When the reaction O-Sb(OEt)2* → O-Sb(OH)(OEt)* + CH2=CH2 (alkene elimination; following O-H* + Sb(OEt)3 → O-Sb(OEt)2* + EtOH; the grafted Sb is bonded to one O of the surface) on OH-terminated α-cristobalite SiO₂(101), 4.9 single SiOH/nm² (slab model with a 1.63 nm² lateral cell) is calculated with RPBE//r2SCAN+rVV10 (remark: not checked against measurements), the activation barrier is 2.02 eV and the reverse barrier (from the adsorbed products) is 1.49 eV.